DFT results

| crystal | space group | system | method | remark | result | observed |
|---|---|---|---|---|---|---|
| Bi2RuAlO6 | R-3 | - | HSE06 | - | net spin moment 0.1 Bohr magnetons per atom | - |
| Al7 In2 Ni6 | R3 | +1.2% uniaxial strain along [1-100] | PBE | - | a-axis length 7.169 Å; c 15.19 Å; density ρ 5.722 g cm⁻³; mean nearest-neighbour (NN) spacing 2.459 Å; d_min(Ni–first shell) 2.424 Å; longest Ni bond length in the first coordination shell 2.854 Å | - |
| Ca1 O6 Pb1 Ti2 | P4/mmm | - | SevenNet-0 (machine-learned potential) | - | V/N 12 Å³/atom | - |
| Mn3Ir2Al3 | P-6m2 | -1% uniaxial strain along [0001] | SevenNet-0 (machine-learned potential) | - | energy difference ΔE with respect to the unstrained lattice 0.965 meV/atom; σ (uniaxial, tension positive) -1.987 GPa | - |
| As2 Ga3 Sb1 | P3m1 | - | PBEsol | - | lowest optical phonon frequency at Γ (imaginary shown as negative) 41.52 cm-1 | - |
| Ge1 Sb2 Se4 | R-3m | - | PET-OMAD-S (machine-learned potential) | doubtful: it includes the strain energy of another functional's geometry | ΔE_f -0.1 eV per atom | - |
| Cr3 N4 Zr1 | Cmmm | - | PET-OMat-S (machine-learned potential) | not the ground state | Hill-averaged shear modulus G_H 133.3 GPa; Hill Young's modulus E_H 329.8 GPa; ν_H 0.237; longitudinal sound speed in the polycrystalline material 7.766 km s⁻¹; v_t (polycrystal) 4.558 km s⁻¹; θ_D^el 702.7 K | - |
| ordered Sn0.25Ge0.375Si0.375 | Pm | - | LDA | - | ΔE_f 0.1 eV per atom | - |
| In5GaAs6 | P-4m2 | at 1 GPa | SCAN | - | V/N 27 Å³/atom | - |
| δ′-NbN | - | - | optB88-vdW | doubtful: it includes the strain energy of another functional's geometry | ΔE_f -1.3 eV per atom | NbN (hexagonal): formation enthalpy = -55.9 kcal/mol (298 K) |
| Ag1 Cr5 O8 | Pmna | - | PBE+U | - | ΔE_f -1.9 eV per atom | - |
| Nb2 Si1 | Fm-3m | - | rev-vdW-DF2 | - | V/N 18 Å³/atom | - |
| Ge2 Pd6 Si1 | P-62m | P-62m order with 42% unlike pairs | LDA | doubtful: it includes the strain energy of another functional's geometry | ΔE_f -0.6 eV per atom | - |
| Al2 Bi1 La1 O6 | P42/mcm | +1% uniaxial strain along [100] | PBEsol | - | c 7.591 Å; density ρ 7.661 g cm⁻³; mean nearest-neighbour (NN) spacing 2.016 Å; d_min(Al–first shell) 1.898 Å; longest Al bond length in the first coordination shell 1.912 Å; mean transverse strain ε_trans -0.228 % | - |
| Fe1 Mn3 Ni1 Pd3 | Imm2 | +3% uniaxial strain along [100] | AM05 | not the ground state | DOS within ~0.2 eV of E_F 0.858 states/eV per atom; near-E_F spin polarization -64.78 %; largest on-site spin moment 3.711 μ_B | - |
| Cl3 Fe1 K1 | Pnma | +0.75% biaxial strain in the (010) plane | MACE-MPA-0 (machine-learned potential) | - | energy difference ΔE with respect to the unstrained lattice 0.355 meV/atom; ⟨σ_∥⟩ (tension positive) 0.301 GPa | - |
| ordered Cd0.8Zn0.2O | R-3m | +1.6% biaxial strain in the (0001) plane, other dimensions held | LDA | - | energy difference ΔE with respect to the unstrained lattice 6.736 meV/atom; ⟨σ_∥⟩ (tension positive) 5.400 GPa | - |
| CuAu-ordered In0.5Ga0.5Sb | - | - | r2SCAN | - | density ρ 5.551 g cm⁻³; mean nearest-neighbour (NN) spacing 2.720 Å; a-axis length 4.485 Å; c 6.366 Å; d_min(Ga–any atom) 2.688 Å | - |
| O2 Te1 | P43212 | -1.6% biaxial strain in the (001) plane | PBE | - | static dielectric constant ε_0 24 | unstrained O2 Te1 (P41212): static permittivity = 23.4 (single crystal, 298 K) |
| As2 In7 N2 P3 | Imm2 | - | PET-OMat-S (machine-learned potential) | - | V/N 24 Å³/atom | - |
| Mo3 Nb1 | Cmmm | -1% uniaxial strain along [010] | SCAN | - | DOS within ~0.2 eV of E_F 0.475 states/eV per atom; ⟨v_F⟩ 7.443 10⁵ m/s | - |
| ordered Sn0.625Ge0.375 | P-43m | - | PBEsol | - | V/N 30 Å³/atom | - |
| B3 AlP | - | -2.4% biaxial strain in the (110) plane | PBE | - | density ρ 2.375 g cm⁻³; mean nearest-neighbour (NN) spacing 2.350 Å; d_min(Al–first shell) 2.350 Å; longest Al bond length in the first coordination shell 2.374 Å; out-of-plane strain normal to (110) 1.632 % | unstrained AlP (zincblende, F-43m): density = 2.42 g/cm³ (298 K) |
| Ca3 N4 Sr1 Zn2 | Amm2 | - | PBE0@PBE | - | calculated bandgap 2.4 eV | - |